When the (Ag<sub>Zn</sub>–Ga<sub>Zn</sub>) defect complex in wurtzite ZnO (P6<sub>3</sub>mc) (charge +1, spin 1/2, about C1 symmetry, nucleus: Zn with 4 O at 1.96 to 1.99 Å, 3.07 Å from the atom with the most spin) is calculated with r²SCAN on HSE06 geometries (remark: the isotropic part lacks core polarization), the isotropic ⁶⁷Zn hyperfine coupling a is -6.75 MHz and the axial ⁶⁷Zn hyperfine coupling b (A∥ = a + 2b) is 1.14 MHz. When the gas-phase reaction Ir(hfac)(CO)<sub>2</sub> + HI → IrH(hfac)I(CO)<sub>2</sub> (hfac: hexafluoroacetylacetonate) is calculated with PW6B95-D3(BJ)//ωB97X-D3(BJ) (remark: the same calculation in ωB97M-V missed its lab check on activation energies), the activation enthalpy at 298 K (from separated reactants, singlet path) is 28.7 kJ/mol. We ran r²SCAN on HSE06 geometries on the (La<sub>Hf</sub>–Li<sub>i</sub>) defect complex in monoclinic HfO<sub>2</sub> (P2<sub>1</sub>/c) (charge +1, spin 1/2, about C1 symmetry, nucleus: Hf with 7 O at 1.99 to 2.26 Å, 2.23 Å from the atom with the most spin) and found that its net spin on the atom (in its Voronoi cell) is -0.012 electrons. We ran r²SCAN+rVV10+SOC on an adatom of N on free-standing monolayer MoSi2N4 (remark: such values missed their lab check) and found that its transition level above valence band (+1/0) is -0.18 eV, its transition level below conduction band (+1/0) is 2.09 eV, its transition level relative to the vacuum level (+1/0) is -5.66 eV, its transition level above valence band (0/-1) is 0.85 eV, its transition level below conduction band (0/-1) is 1.06 eV and its transition level relative to the vacuum level (0/-1) is -4.63 eV. We ran r²SCAN on Rh<sub>Mo</sub> in hexagonal MoC (P-6m2) and found that its Bader charge of Rh is 0.33 e, its magnetic moment of Rh is 0 μB, its relaxation volume is -0.9 Å³, its shortest Rh-C distance is 2.22 Å and its shortest Rh-Mo distance is 2.81 Å. When acid hydrolysis of the Si–O bond in the SiO<sub>2</sub> cluster model Si(OH)F<sub>2</sub>-OSiH<sub>3</sub> by aqueous H<sub>3</sub>O⁺ (1 further explicit water, etchant at 1 mol/L, associative path) is calculated with PBE0-D3(BJ)/SMD//B3LYP-D4 (remark: this method missed its lab check; with so few waters the separated reactants lie too high, so the etchant seems too reactive), the Gibbs energy of the reactant complex relative to the separated reactants (25 °C) is 26.5 kJ/mol, the Gibbs energy of the first transition state relative to the separated reactants (Si-O forms, 25 °C) is 65.7 kJ/mol, the Gibbs energy of the first intermediate relative to the separated reactants (adduct, 25 °C) is 61.9 kJ/mol, the Gibbs energy of the second transition state relative to the separated reactants (H transfer, 25 °C) is 106.3 kJ/mol, the Gibbs energy of the second intermediate relative to the separated reactants (adduct, 25 °C) is 86.4 kJ/mol and the Gibbs energy of the third transition state relative to the separated reactants (Si-O breaks and H transfer, 25 °C) is 85.4 kJ/mol. When the reaction O-SnMe3* + NH3 → O-SnMe2(NH2)* + CH4 (co-reactant's ligand exchange; following O-H* + SnMe4 → O-SnMe3* + CH4; the grafted Sn is bonded to one O of the surface) on α-cristobalite SiO2(101) with 4.9 single silanols per nm² (1.63 nm² cell) is calculated with transition-state theory on HSE06-D3(BJ)//r²SCAN+rVV10 with a ωB97M-V cluster correction (remark: r2SCAN+rVV10 missed its lab check on barriers; a higher saddle may lie on the way), the log10 of the rate constant of crossing the barrier in s⁻¹ (from the adsorbed state, 300 °C) is -3.3 and the log10 of the rate constant of crossing the barrier in s⁻¹ (from the adsorbed state, 400 °C) is -1.1. We ran r²SCAN on Cu substituting for Sc at the coincidence interface of Al<sub>3</sub>Sc(111) with Si-terminated 3C-SiC(111) (substitutional at the most loosely packed Sc site, 1.16 nm² per solute, 4:13 supercell matching, rotation 13.9°, in-plane strain in SiC of 4.1% and 4.1%) (remark: not checked against measurements; an idealized interface, with no sites tried inside the SiC) and found that its segregation energy from a substitutional site in bulk Al3Sc (negative if bound) is -0.70 eV.